Task: estimate the DFT-r2SCAN result for Na diffusion via vacancies in hafnium in P63/mmc (substitutional on the Hf site, paired with V_Hf).
Answer: local magnetic moment on Na in the most stable configuration 0 μ_B, defect relaxation volume in the ground state -5.9 Å^3 and shortest Na-Hf distance in the lowest-energy state 3.10 Å